Computed values

Formula  Symmetry  System  Method  Remark  Result
gaseous triaz  -  name: the neutral radical of the 1,3-diisopropyltriazenido ligand  ωB97M-V//ωB97X-D3(BJ)  not checked against measurements  vertical ionization potential 8.14 eV; VEA 1.26 eV; anion VDE 2.26 eV
bond scission in SiH3CH3* giving CH3* and SiH3* on C49-TiSi2(021) terminated by Si atoms (lattice constants a < c < b)  -  -  RPBE//rev-vdW-DF2  not checked against measurements  reaction energy with each species adsorbed separately -0.85 eV
wurtzite AlN with Ca on 2.08% of the cation sites and O on 2.08% of the anion sites  -  stress-free, one quasi-random Al47CaN47O cell, single domain  r²SCAN+rVV10  -  clamped-ion term e33^(0) -0.42 C m⁻²; internal-relaxation part of the piezoelectric stress coefficient e33 1.97 C m⁻²; elastic stiffness coefficient C33, clamped-ion contribution 460 GPa
amorphous 5:1:3 indium-gallium-zinc oxide  -  In atom (bonded to 5 O; 3.87 Å from the defect) at an O vacancy holding two H (charge 0; as two H on metals; the missing O was bonded to 2 In and 1 Zn; nearest metals In at 2.1 Å, In at 2.1 Å, Zn at 2.2 Å, In at 3.2 Å and Zn at 3.2 Å)  HSE06 on r²SCAN geometries  such values missed their lab check, which had only other elements; a learned potential made the glass  indium-115 quadrupolar coupling C_Q 188 MHz
gaseous FeI  -  name: iron monoiodide  PBE0-D3(BJ)//ωB97X-D3(BJ)  a ground state's spin is unsure  quartet-state electronic energy with respect to the sextet state 0.10 eV
a 5-atom Mo cluster on bare AlN(10-10)  -  lowest heaped or upright form  r²SCAN+rVV10  -  d_min(Mo-Mo) in the cluster 2.09 angstrom; shortest bond length to surface N 2.16 angstrom; Q_Bader of the cluster 0.68 e; net Hirshfeld spin moment of the cluster 0.0 Bohr magnetons; binding energy of the cluster to the surface, relative to the free cluster in the same frozen geometry (positive if bound) 8.96 eV
F_i in a-In-Ga-Zn-O (In:Ga:Zn = 2:1:1)  -  at a site where it rests at charge -1 as a fluoride ion, with F bonded to Ga at 2.10 Å, In at 2.22 Å, Zn at 2.26 Å, Fermi level at the conduction band minimum, against ½F2  DFT-r2SCAN  a learned potential made the glass; not checked against measurements; one site in one model  formation energy in charge state -1 -3.24 eV
Al_3 cluster on the clean m-HfO2(-111) surface  -  lowest form found, unreacted with the surface  rev-vdW-DF2  the same calculation in r2SCAN+rVV10 missed its lab check; rests on an intact structure that is metastable against reacting with the surface  −E_form per atom of the adsorbed cluster, relative to isolated adatoms (positive = stable) 0.30 eV; E_detach (one atom to an isolated adatom) 0.72 eV
Cu at the (11-23)[1-100] symmetric tilt grain boundary in hcp Ru  -  most stable site, one solute atom per 0.83 nm²  DFT-r2SCAN  -  shortest Cu–Ru interatomic distance involving the solute 2.64 angstrom; Bader charge of the Cu solute 0.10 e; atomic volume of the Cu solute (Voronoi) 15.4 Å3
bare Mo(110) surface  -  reaction MoCl5 → MoCl4* + Cl* at a full inhibitor layer of butanal (bound by butanal → C4H7O* + ½ H2; 5.9 per nm²), less one molecule per cell,, 1.54 nm² cell, gas at 10 Pa  transition-state theory on r²SCAN+rVV10  not checked against measurements; each molecule is taken to wait as the bound ion; from a constrained structure, not a true saddle; other bonds change too; the adsorbed precursor is ionized, so this holds only at about one per cell; the inhibitors move aside, over an unknown barrier; the product can fall back, so it assumes a further step that takes 1 s; the top may be a constrained point on the way into the layer; with estimated vibrations  log10 of the site-normalized net reaction rate in s⁻¹ at 250 °C, with competing channels neglected 3.8; log10 of the site-normalized net reaction rate in s⁻¹ at 400 °C, with competing channels neglected 4.1; log10 of the site-normalized net reaction rate in s⁻¹ at 550 °C, with competing channels neglected 2.6
low-density non-crystalline InGaZnO4 (mass density 5.53 g/cm³)  -  O atom (bonded to 2 In and 1 Ga at 1.83 to 2.15 Å), defect-free, quenched sample 8  DFT-r2SCAN  such values missed their lab check; a learned potential made the glass  oxygen-17 quadrupolar coupling C_Q 4.36 MHz; electric field gradient asymmetry parameter 0.53
gas-phase reaction Si(CH3)3(N(CH3)2) + Si(NH2)(OSiH3)3 → Si(CH3)3(NH2) + Si(OSiH3)3(N(CH3)2)  -  second reactant: a molecular model of an amino group on oxide; surface modeled: silicon oxynitride  r²SCAN-D4//ωB97X-D3(BJ)  not checked against measurements  ΔH_rxn at 298 K -3.5 kJ/mol
the aqueous cleavage of the Si-B bond of Si(OH)3-BH3⁻ (a cluster model of boron-doped silicon) by OH⁻  -  3 further explicit waters, etchant at 1 mol/L, a second alternative to the lowest path found, direct path with no adduct  PBE0-D3(BJ)/SMD//B3LYP-D4  this method missed its lab check; continuum solvation is poor at so high a charge  Gibbs free energy barrier at 25 °C (largest rise from the reactants or any preceding minimum) 147.9 kJ/mol
Cu2O(100) with 5.6 bridging OH per nm² (a model of copper's native oxide)  -  reaction HfCl4 → HfCl3* + Cl* at a full inhibitor layer of ethanol (bound by EtOH + OH* → C2H5O* + H2O; 5.6 per nm²), less one molecule per cell,, 1.43 nm² cell, gas at 10 Pa  transition-state theory on rev-vdW-DF2//r²SCAN+rVV10  not checked against measurements; a higher saddle may lie on the way; a product has no bond to the surface, and might desorb; with estimated vibrations  log kb (base 10, backward reaction, s⁻¹) at 250 °C 2.5
the aqueous cleavage of the Sc-O bond of Sc(OH)2(H2O)-OSc(OH)2(H2O) (a cluster model of Sc2O3) by HCl  -  3 further explicit waters, etchant at 1 mol/L, its parts already together, a path on which the metal first binds the new group  ωB97M-V/SMD//B3LYP-D4  this method missed its lab check; the metal has fewer neighbors than in many solids, so may react far more easily than its film; the metal may hold too few waters; ωB97M-V's barriers on metals are below measured ones; forms with a further bridge, which can be much lower, were left out  Gibbs free energy barrier at 25 °C (largest rise from the reactants or any preceding minimum) 70.8 kJ/mol; log10 of the Eyring rate constant per bond (s⁻¹) at 25 °C and 1 M preassociated etchant 0.4
W  Im-3m  W vacancy, in a larger cell of 250 sites  RPBE  the same calculation in r2SCAN missed its lab check on diffusion in compounds, but not in pure metals  E_mig 1.67 eV
a-Si3N4 slab terminated by NH2 (4.3 nm⁻²) and NH (4.3 nm⁻²)  -  reaction NH2* + EtOH → OEt* + NH3 (EtOH = ethanol), 1.16 nm² cell, gas at 10 Pa  transition-state theory on HSE06-D3(BJ)//r²SCAN+rVV10  r2SCAN+rVV10 missed its lab check on sticking probabilities; its edge-sharing tetrahedra may be unusually reactive; one patch of a glass that a learned potential made; the slab has a lower form; with estimated vibrations  log10 of the site-normalized net reaction rate in s⁻¹ at 150 °C, with competing channels neglected -11.7; log10 of the site-normalized net reaction rate in s⁻¹ at 250 °C, with competing channels neglected -9.7; log10 of the site-normalized net reaction rate in s⁻¹ at 350 °C, with competing channels neglected -8.4; log10 of the site-normalized net reaction rate in s⁻¹ at 450 °C, with competing channels neglected -7.4
HfZrO4  Pc  interstitial O, polar orthorhombic phase, Hf and Zr in alternate (001) planes, charge -1, spin 1/2, about C1 symmetry, nucleus: O with 1 O at 2.00 Å, 2 Zr at 2.07 to 2.09 Å and 1 Hf at 2.33 Å, part of the defect, 2.0 Å from the atom with the most spin  r²SCAN on HSE06 geometries  this charge is never the stable one; in a test radical the isotropic part was over 25% off the all-electron value  isotropic hyperfine parameter a for ¹⁷O -98.6 MHz; ¹⁷O anisotropic HFCC A_aniso (A∥ = A_iso + 2A_aniso) -61.3 MHz
in-layer H interstitial defect in free-standing ML 2H-MoS2  -  -  r²SCAN+rVV10  -  favored charge state with the Fermi energy at the gap centre 1 e
HfAl  #63  interstitial C atom (C_i)  DFT-PBEsol  not checked against measurements  formation energy relative to the most stable C site in the extreme Hf-rich limit, where a native defect has zero formation energy 0.00 eV; formation energy relative to the most stable C site in the extreme Al-rich limit, where a native defect has zero formation energy 0.00 eV; relative formation energy of C (most stable site = 0) at chemical potentials midway between the two limits 0.00 eV
Ti adatom defect in free-standing monolayer phosphorene  -  -  DFT-HSE06  the same atoms are lower as another defect; the spin is unsure; such sites, shapes and spins missed their lab check  total spin moment, charge state -1 3 Bohr magnetons
MoCl2* → MoCl* + Cl* on the Mo/Si-terminated (110) surface of tetragonal MoSi2  -  -  harmonic transition-state theory on optB88-vdW//rev-vdW-DF2  the same calculation in rev-vdW-DF2 missed its lab check on barriers  log10(kf/s⁻¹) at 200 °C 4.5; log10(kf/s⁻¹) at 300 °C 5.9; log10(kf/s⁻¹) at 400 °C 7.0; lg(k_rev/s⁻¹) at 300 °C, site-normalised, unit coverages 10.0
Ca/Si co-substituted wurtzite AlN with cation-site fractions of 8.33% Ca and 8.33% Si  -  stress-free, one quasi-random Al40Ca4Si4N48 cell  r²SCAN+rVV10  this method missed its lab check  k_t² 7.3 %
gas-phase reaction AlHCl2 → AlCl2 + H  -  -  CCSD(T)//PBE0-D3(BJ)  not checked against measurements  enthalpy of reaction at 298 K 353.7 kJ/mol